Calculated properties

Q: What does revPBE+D3(BJ)+U give for AuLiO [I4/mmm, #139] (lattice fixed to that of LiAgO)?
A: The theoretical smallest direct gap is 1.524 eV.

Q: What does PBE+D3(BJ) give for HgSrPBr [Pmm2, #25] (-1% strain applied along the [010] axis)?
A: The theoretical smallest direct gap is 0.967 eV.